Simulation summary

Compound	Space group	Case	Theory	Remark	Result
monoclinic tungsten trioxide	P21/c, No. 14	Si interstitial defect (Si_i)	DFT-HSE06	-	shortest Si–O separation, defect charge +4 1.66 Å
cubic SrTiO3	Pm-3m	Si on O's site	DD-RSH-CAM	the perfect host is probably unstable at 0 K; this charge state isn't settled	shortest Si–O separation, defect charge +6 1.61 Å; off-center displacement of Si (charge state +6) 1.67 Å; shortest Si–O separation, defect charge +4 1.64 Å; off-center displacement of Si (charge state +4) 0.94 Å; shortest Si–O separation, defect charge +1 1.69 Å; off-center displacement of Si (charge state +1) 0.85 Å
ceria (CeO2)	Fm-3m	interstitial Si	DFT-HSE06	this charge state isn't settled	shortest Si–O separation, defect charge +4 1.64 Å; shortest Si–O separation, defect charge +3 1.64 Å
tetragonal zirconia	-	Si interstitial defect (Si_i)	DFT-r2SCAN	-	shortest Si–O separation, defect charge +4 1.64 Å
tetragonal PbTiO3	P4mm	interstitial Si	DD-RSH-CAM	this charge state isn't settled	shortest Si–O separation, defect charge +4 1.67 Å; shortest Si–O separation, defect charge +3 1.70 Å; shortest Si–O separation, defect charge +1 1.61 Å
anatase titanium dioxide	I41/amd, No. 141	Si interstitial defect (Si_i)	DFT-r2SCAN	-	shortest Si–O separation, defect charge +4 1.68 Å
triclinic HZO	P-1, No. 2	substitutional Si on the Hf site (Si_Hf), ordered alloy	DFT-r2SCAN	-	shortest Si–O separation, defect charge 0 1.65 Å; off-center displacement of Si (charge state 0) 0.53 Å; shortest Si–O separation, defect charge -1 1.68 Å; off-center displacement of Si (charge state -1) 0.58 Å; shortest Si–O separation, defect charge -2 1.77 Å; off-center displacement of Si (charge state -2) 0.49 Å
cubic indium oxide	-	substitutional Si on the In site (Si_In), site 8a, first coordination shell 6 × O, average site–O distance 2.18 Å	DD-RSH-CAM	-	shortest Si–O separation, defect charge +1 1.86 Å; off-center displacement of Si (charge state +1) 0.00 Å
alpha-Al2O3	R-3c	Si on Al's site	DFT-r2SCAN	this charge state isn't settled	shortest Si–O separation, defect charge 0 1.73 Å; off-center displacement of Si (charge state 0) 0.25 Å; shortest Si–O separation, defect charge -1 1.98 Å; off-center displacement of Si (charge state -1) 0.27 Å
B-tantalum pentoxide	-	substitutional Si on the O site (Si_O), site 4e (2 × Ta, mean bond length 1.91 Å)	DD-RSH-CAM	-	shortest Si–O separation, defect charge +6 1.73 Å; off-center displacement of Si (charge state +6) 1.97 Å; shortest Si–O separation, defect charge +2 1.68 Å; off-center displacement of Si (charge state +2) 2.01 Å; shortest Si–O separation, defect charge +1 1.68 Å; off-center displacement of Si (charge state +1) 2.00 Å
cuprite (cuprous oxide)	-	substitutional Si on the Cu site (Si_Cu)	DD-RSH-CAM	this charge state isn't settled	shortest Si–O separation, defect charge +2 1.64 Å; off-center displacement of Si (charge state +2) 0.70 Å; shortest Si–O separation, defect charge +1 1.65 Å; off-center displacement of Si (charge state +1) 0.70 Å
LiNbO3-type lithium tantalate	-	Si interstitial defect (Si_i)	DFT-HSE06	this charge state isn't settled	shortest Si–O separation, defect charge +2 1.65 Å